- Ag1 Ga1 Ge2 Se6 in #9: r²SCAN magnetic moment 0.00 μB per atom
- Sb1 Zr2 in #139: r²SCAN magnetic moment 0.00 μB per atom
- In3 N2 Y9 in #164: r²SCAN (remark: the magnetic order is undecided) magnetic moment 0.13 μB per atom
- Ni2 Sb1 Y5 in #140: PBEsol magnetic moment 0.00 μB per atom
- A15 Ta3Sb: r²SCAN magnetic moment 0.00 μB per atom
- Cs1 Na1 O3 Ti1 in #63: HSE06 magnetic moment 0.00 μB per atom
- pyrochlore cerium zirconate: r²SCAN (remark: the magnetic order is undecided) magnetic moment 0.18 μB per atom
- Y2Ru3Ge5 in Ibam: r²SCAN magnetic moment 0.00 μB per atom
- CaHo6Se8 in Fm-3m: r²SCAN (remark: 4f moments left out) magnetic moment 0.00 μB per atom
- Al2 In1 N3 in #36: r²SCAN magnetic moment 0.00 μB per atom
- Ge1 Si1 Te3 in #162: HSE06 magnetic moment 0.00 μB per atom
- Sm2O2(CN2) in P-3m1: r²SCAN (remark: 4f moments left out) magnetic moment 0.00 μB per atom
- Mg1 O3 Sn2 in #63: HSE06+D3 magnetic moment 0.00 μB per atom
- Cu7Zn9 in Pm-3m: r²SCAN magnetic moment 0.00 μB per atom
- Al1 C1 Dy1 O1 in #186: r²SCAN (remark: 4f moments left out) magnetic moment 0.00 μB per atom
- Sr2YFe2AlO7 in Ima2: r2SCAN+U magnetic moment 0.00 μB per atom
- Br3 Cl3 Mo1 Rb1 in #8: r2SCAN+U+rVV10 (remark: the magnetic order is undecided) magnetic moment 0.12 μB per atom
- Ba1 Bi1 F1 Mn1 in #129: r²SCAN magnetic moment 0.00 μB per atom
- Mg1 Pd5 Te1 in #123: r²SCAN magnetic moment 0.00 μB per atom
- Ga1 Li1 O8 W2 in #13: HSE06+D3 magnetic moment 0.00 μB per atom
- F6 Ga1 Na1 Sr1 in #19: r²SCAN magnetic moment 0.00 μB per atom
- Ce1 Pb1 Zr2 in #63: r²SCAN (remark: the magnetic order is undecided) magnetic moment 0.34 μB per atom
- ordered InSb0.5As0.5 in #115: r2SCAN+rVV10 magnetic moment 0.00 μB per atom
- As1 Ni1 V1 in #62: r²SCAN magnetic moment 0.00 μB per atom
- ordered Mg0.5Zn0.5SiAs2 in #82: HSE06 magnetic moment 0.00 μB per atom
- BaOsSi in P4/nmm: PBEsol magnetic moment 0.00 μB per atom
- Ca2 Nb1 O4 in #55: r²SCAN magnetic moment 0.00 μB per atom
- Ba2 Bi4 In3 in #64: r2SCAN+rVV10 magnetic moment 0.00 μB per atom
- Pd6Ag3Te in P2/m: r²SCAN magnetic moment 0.00 μB per atom
- Al1 As1 In2 Se3 in #1: r2SCAN+rVV10 magnetic moment 0.00 μB per atom
- Hf1 O6 V2 in #60: r2SCANh (remark: the magnetic order is undecided) magnetic moment 0.22 μB per atom
- Ba2Ge5Si3O18 in P-6: r²SCAN magnetic moment 0.00 μB per atom